Simulation summary

According to GGA-PBE, FeGe2LaMn [I-4m2] (+4.5% strain applied along the [110] axis) (remark: doubtful) has a density of states within about 0.2 eV of the Fermi level of 0.918 states/eV per atom, a spin polarisation near the Fermi level of 21.84 %, a largest spin moment on one atom of 2.959 μB, an energy relative to the unstrained cell of 10.80 meV/atom and a uniaxial stress, positive in tension of 3.651 GPa.
According to HSE, Zn2Ge3Sn3O8 [P4mm] (on the lattice of Zn2Cd3Sn3O8) has a calculated band gap of 2.0 eV.
According to MACE-MPA-0 (machine-learned potential), Cu3PTe4 [I-42m] has a bulk modulus of 48 GPa.
According to r²SCAN, GeHfO8Si2 [P3m1] (pressure: 1.5 GPa) has a lattice constant a of 5.532 Å, a lattice constant c of 9.257 Å, a density of 2.946 g/cm³, a mean distance to the nearest neighbour of 1.647 Å, a shortest distance from O to its first shell of neighbours of 1.595 Å and a longest distance from O to its first shell of neighbours of 1.934 Å.
According to GGA-PBEsol, Fe2HgSb4Zn [P-3m1] has a calculated band gap of 0.0 eV.
At the LAK level, L12 Rh3Ta shows an energy of formation of -0.6 eV/atom.
According to GGA-PBEsol, O3PbV [P4mm] (biaxially strained by -0.8% in the (110) plane) has a net moment of 0.2 μB/atom.
According to HSE, a nanosheet of hafnium diselenide (under an in-plane biaxial strain of +2%) has an electron affinity of 4.7 eV.